{"formula": "Au2Cu3Pt", "sg": "No. 12", "case": "neutral antisite Pt on the Au sublattice (Pt_{Au}) (site 2 of 3), 36-atom supercell", "xc": "GGA-PBEsol", "density of states N(E) averaged over approximately E_F ± 0.4 eV [states/eV per atom]": 0.326}
{"formula": "HfMg8Pb4Zr3", "sg": "No. 139", "xc": "HISS", "atomic volume [A^3/atom]": 21.7}
{"formula": "Lu2TiSiO7", "sg": "Cm", "case": "S substituting for O (site 3 of 5), 1 in 21", "xc": "HSE06", "theoretical largest E_g near the Fermi energy [eV]": 4.550, "theoretical E_LUMO − E_HOMO [eV]": 4.550}
{"formula": "Al5PdY", "sg": "No. 123", "case": "In at the Pd position (In_{Pd}), site fraction 1/4", "xc": "r²SCAN", "density of states N(E) averaged over approximately E_F ± 0.4 eV [states/eV per atom]": 0.314}
{"formula": "BaSb2Zn2", "case": "(100)-oriented film, around 13 Å in thickness, indices relative to the ordered structure's axes, outermost Zn exchanged for Hg", "xc": "optB88-vdW", "workfunction [eV]": 4.28}
{"formula": "CaFeB", "sg": "P4/nmm", "case": "neutral Ca vacancy, 24-atom cell", "xc": "SCAN+rVV10", "density of states N(E) averaged over approximately E_F ± 0.4 eV [states/eV per atom]": 0.495, "spin polarisation near the Fermi level [%]": -39.69, "total spin magnetic moment of the cell [μ_B]": 9.941, "highest spin magnetic moment among all atomic sites [μ_B]": 1.482}
{"formula": "Na5LiO6", "sg": "R32", "xc": "GGA-PBEsol", "average ε_∞": 2.660, "polarization-averaged long-wavelength refractive index": 1.631}
{"formula": "Al2C4Ta5W", "sg": "No. 164", "case": "neutral vacancy on the W sublattice (V_{W}), 48-atom supercell", "xc": "HSE06", "density of states N(E) averaged over approximately E_F ± 0.4 eV [states/eV per atom]": 0.198}
{"formula": "(1 0 1) Co4GaSc5 surface", "sg": "No. 123", "case": "thickness t = 9.2 Å", "xc": "r²SCAN", "net spin moment [μ_B/atom]": 0.18}
{"formula": "Ca2LaMg3", "sg": "No. 123", "xc": "LDA", "density of states N(E) averaged over approximately E_F ± 0.2 eV [states/eV per atom]": 1.037}
{"formula": "Ag3Al2La", "sg": "No. 191", "case": "Au at the Ag position (Au_{Ag}), 16.7% Au-doped", "xc": "GGA-PBEsol", "density of states N(E) averaged over approximately E_F ± 0.4 eV [states/eV per atom]": 0.554}
{"formula": "Ni3PdPt4Sn4", "sg": "No. 8", "xc": "GGA-PBEsol", "atomic volume [A^3/atom]": 16.1}
{"formula": "Br2CsTl", "sg": "No. 166", "case": "Cl at the Br position (Cl_{Br}), site fraction 1/14", "xc": "GGA-PBEsol", "substitutional energy [eV]": -0.19}
{"formula": "TaMoRu2Ni2Si6", "sg": "Cm", "xc": "GGA-PBEsol", "atomic volume [A^3/atom]": 14.7}
{"formula": "Y2HfP3", "sg": "I4/mmm", "case": "neutral Hf vacancy, 30-atom cell, from the pure elements", "xc": "MS-PBEl", "remark": "doubtful: it includes the strain energy of another functional's geometry", "E_form [eV]": 3.26}
{"formula": "(11-20) GaGeY surface", "sg": "No. 156", "case": "thickness t = 4.1 Å", "xc": "LDA", "workfunction [eV]": 4.40}